First-principles data

Ca4N2ClI in P-6m2
functional: GLLB-SC
calculated band gap: 4.6 eV

In7As4Sb3 in R3m
functional: DFT-PBEsol
calculated band gap: 0.0 eV

ZrPbO4 in Cmmm
functional: DFT (LDA)
mean electron effective mass: 0.26 electron masses

Cd2RuZn3 in R-3m
functional: DFT (r2SCAN)
volume: 16 Å³ per atom

BiSb3S4Te2 in Cm, uniaxially strained by +2% along [010]
functional: rVV10
volume: 29 Å³ per atom

Pt4Pd in R-3m
functional: DFT (LDA)
formation energy: 0.0 eV per atom

KBiSSe in R3m
functional: evGW@r2SCAN
calculated band gap: 2.3 eV

LaN2 in C2/c
functional: DFT (r2SCAN)
volume: 15 Å³ per atom

CsKRb2Li4Te4 in I4mm, -0.75% biaxial strain in the (001) plane
functional: DFT-PBEsol
static dielectric constant: 9

Fe3GaSn2 in P6/mmm
functional: MACE-MPA-0 (machine-learned potential)
volume: 17 Å³ per atom

Ag3VS2Se2 in Cmm2
functional: SevenNet-0 (machine-learned potential)
bulk modulus: 17 GPa

BeZn2SeTeS in Cm
functional: DFT-PBEsol
calculated smallest direct gap: 1.393 eV

Ru4GeSi in P4/mmm
functional: DFT-PBEsol
density of states within about 0.2 eV of the Fermi level: 1.282 states/eV per atom
Drude plasma energy (mean over directions): 7.034 eV
Drude plasma energy (in the basal plane): 7.206 eV
Drude plasma energy (along c): 6.676 eV
resistivity times mean free path, ρλ (mean over directions): 5.169 10⁻¹⁶ Ω m²
resistivity times mean free path, ρλ (in the basal plane): 5.004 10⁻¹⁶ Ω m²

AlNbO4 in Cmmm
functional: DFT (r2SCAN)
lattice constant a: 6.380 Å
lattice constant b: 6.499 Å
lattice constant c: 2.986 Å
density: 4.932 g/cm³
mean distance to the nearest neighbour: 1.939 Å
mean distance from Nb to its 6 nearest neighbours: 1.980 Å

KRhSe2 in R-3m
functional: PET-OMAD-S (machine-learned potential)
remark: without LO-TO splitting
highest zone-center phonon frequency: 228 cm⁻¹

MgSnPAs in I212121
functional: DFT (r2SCAN)
density: 3.932 g/cm³
mean distance to the nearest neighbour: 2.557 Å
lattice constant a: 5.955 Å
lattice constant b: 6.027 Å
lattice constant c: 11.72 Å
mean distance from the Mg site to its 4 nearest neighbours: 2.583 Å

Mg5HgO6 in C2/m
functional: DFT (r2SCAN)
density: 5.633 g/cm³
mean distance to the nearest neighbour: 2.067 Å
lattice constant a: 5.351 Å
lattice constant b: 9.209 Å
lattice constant c: 5.331 Å
β of the conventional cell: 110.2 °

MgO in Fm-3m, shear strain of +1.5% between the [001] and [110] directions
functional: DSH
calculated smallest direct gap: 8.405 eV
experiment: unstrained MgO (Fm-3m): band gap 7.7 eV (direct, optical)

CaScCuTe3 in P21/m
functional: DFT (r2SCAN)
calculated smallest direct gap: 0.434 eV

Ba3CaAu in Pm-3m
functional: DFT-PBEsol
remark: without LO-TO splitting
highest zone-center phonon frequency: 115 cm⁻¹

Li5NbO5 in C2/m
functional: DFT (r2SCAN)
formation energy: -2.5 eV per atom

In2Al3Sb5 in R-3m
functional: r2SCAN+SOC
remark: doubtful: it includes the strain energy of another functional's geometry
formation energy: 0.0 eV per atom

Ca4Pt in Pm-3m
functional: DFT (LDA)
formation energy: -0.4 eV per atom

CsRbV2As4 in F-43m
functional: DFT (r2SCAN)
density of states within about 0.2 eV of the Fermi level: 0.522 states/eV per atom